DFT results

## HfSn3O8 (I-42m)
MACE-MPA-0+D3(BJ) (machine-learned potential) results
remark: doubtful: the cell and its end members may not have kept one structure
energy of mixing from HfO2 and SnO2 in the P42/nmc structure: 12.16 meV/atom